Computed values

Task: estimate the r2SCAN+rVV10 result for a (001)-oriented BeCdSn2As4 surface (space group No. 82) (terminated by half a plane of CdSn over 2 As, from the bulk band edges).
Answer: CBM depth below vacuum 3.86 eV

Q: What does DFT (r2SCAN) give for the (101) surface of FeGa4Al (space group I4/mcm) (ending in half a plane of Ga2Al over Ga)?
A: The E_vac − E_F is 4.37 eV.

Q: What does DD-RSH-CAM give for Ni on Si's site in 3C-SiC (space group F-43m)?
A: The emission bandwidth at 300 K for electron capture by a center of charge 0 is 0.33 eV.

Q: What does hybrid DFT (HSE06) give for Y vacancy in Y4Zr3O12 (space group P-1) (site 2i at 0.3 0.13 0.61) (remark: further charges may be stable)?
A: The transition level ε(1-/3-) measured from the VBM is 1.70 eV and the transition level ε(1-/3-) measured down from the CBM is 4.13 eV.

Q: What does r2SCAN+rVV10 give for a (10-12)-oriented BaPdTe surface (space group No. 194) (terminated by PdTe over 2 Ba)?
A: The surface energy γ is 0.69 J/m^2.

Q: What does hybrid DFT (HSE06) give for O-site N in calcio-olivine (calcium orthosilicate) (4c (0.41, 0.25, 0.25))?
A: The no-phonon line energy for electron trapping by the defect in charge state 0 is 3.10 eV, the Franck-Condon shift d_FC for capture of an electron by a center of charge 0 is 1.23 eV, the average phonon energy ⟨ħω⟩ for electron trapping at a defect of charge 0 is 73 meV, the S (Huang–Rhys, lower bound) for e⁻ capture at q = 0 is 16.8, the classical NMP barrier (e⁻ capture, initial charge state 0) is 0.70 eV and the luminescence peak if a centre of charge 0 captures an electron radiatively is 1.86 eV.

Q: What does r2SCAN with HSE06 band edges give for N-site O in cubic tricopper nitride?
A: The transition level ε(1+/0) measured from the VBM is 0.85 eV and the donor ionization energy (1+/0) is 0.02 eV.

Task: estimate the r2SCAN with HSE06 band edges result for Mg-site Ti in ordered Mg0.125Zn0.875Se (space group No. 216) (in the growth limit that most favours this defect) (remark: further charges may be stable).
Answer: E_form (E_F at midgap) 0.65 eV

Q: What does r2SCAN+rVV10 give for a (110)-oriented K3GdAs2S8 surface (space group No. 15) (terminated by K over As, from the bulk band edges)?
A: The CBM depth below vacuum is 3.77 eV.

Task: estimate the r2SCAN+rVV10 result for the (10-11) surface of Ba5As3 (space group P63/mcm) (ending in BaAs over Ba).
Answer: E_vac − E_F 2.46 eV

Q: What does r2SCAN with HSE06 band edges give for BaAuSF (space group No. 67)?
A: The p-type doping limit above the VBM is -1.02 eV and the depth of the n-type pinning level below E_C is 1.10 eV.

Task: estimate the DFT (r2SCAN) result for a complex of an interstitial N atom and a substitutional Se impurity in diamond cubic elemental silicon.
Answer: pairing energy for Se_Si^{1+} + N_i^{0} ⇌ (Se_Si-N_i)^{1+} (> 0 is attractive) 1.55 eV

Q: What does r2SCAN with HSE06 band edges give for Cd-site In in Na14Cd2O9 (space group No. 147) (in the growth limit that most favours this defect)?
A: The E_form (E_F at midgap) is -0.53 eV.

Q: What does hybrid DFT (HSE06) give for a (011)-oriented Y2Si4CN6 surface (space group No. 14) (terminated by Y (out of YN) over N (out of YN) and SiC, from the bulk band edges)?
A: The VBM depth below vacuum is 4.85 eV.

Q: What does r2SCAN+rVV10 give for Ba2CuZn (space group No. 194)?
A: The theoretical electronic band gap of a single layer is 0.00 eV.

Q: What does r2SCAN with HSE06 band edges give for a vacancy on the O sublattice in Sr3MgPtO6 (space group No. 167) (in the growth limit that most favours this defect) (remark: further charges may be stable)?
A: The E_form at the VBM (q = +2) is -0.12 eV, the E_form at the VBM (q = +1) is 0.29 eV and the E_form at the VBM (q = 0) is 1.72 eV.